According to r2SCAN+rVV10, molybdenum on the aluminum site near the a-Al2O3/1L-MoS2 interface (5.0 Å into the amorphous Al2O3 from interface 1, at a site bonded to 4 O) (remark: one site in one model; shallow levels aren't counted; includes a wider rearrangement of the stack) has a stable charge with the Fermi level at the VBM of monolayer MoS2 of 2 e and a stable charge with the Fermi level at the CBM of monolayer MoS2 of 1 e.